DFT results

[r2SCAN meta-GGA] Ba₃LaO₄ (Pmn2₁): ⟨q_Bader⟩(Ba) = 1.30 e, ⟨q_Bader⟩(La) = 1.96 e, ⟨q_Bader⟩(O) = -1.46 e
[r2SCAN meta-GGA] Ac₂Ti₂O₇ (Cmc2₁): Ac 6d PDOS per atom integrated over occupied states = 1.0, centre of gravity of the occupied Ac 6d states with respect to the top of the valence band = -2.50 eV, Ac 5f PDOS per atom integrated over occupied states = 0.4, centre of gravity of the occupied Ac 5f states with respect to the top of the valence band = -1.82 eV, Ti 3d PDOS per atom integrated over occupied states = 2.0, centre of gravity of the occupied Ti 3d states with respect to the top of the valence band = -2.75 eV
[r2SCAN+U] AgMn(PO₄)₂ (P1̄): O 2p PDOS per atom integrated over occupied states = 5.0, centre of gravity of the occupied O 2p states with respect to the top of the valence band = -3.05 eV
[r2SCAN meta-GGA] Fe₅CoPt₂ (I4/mmm): CIE L* = 80, CIELAB red-green coordinate a* = 2, yellowness (b*) = 2, chroma in the CIE L*a*b* colour space = 3